DFT results

a-InGaZnO4 at a low density of 4.75 g/cm³, O atom (bonded to 2 Ga and 1 Zn; 2.86 Å from the defect) at an O vacancy holding one H (charge -1; as H on metal; the missing O was bonded to 2 Ga and 1 Zn; nearest metals Zn at 1.7 Å, Ga at 1.7 Å, Ga at 2.9 Å, Ga at 3.5 Å and In at 3.8 Å)
functional: HSE06 on r²SCAN geometries
remark: such values missed their lab check; a learned potential made the glass; metals trap two of the electrons, and in HSE06 such forms are almost never as stable as charge +1
¹⁷O quadrupole coupling constant (C_Q): 4.82 MHz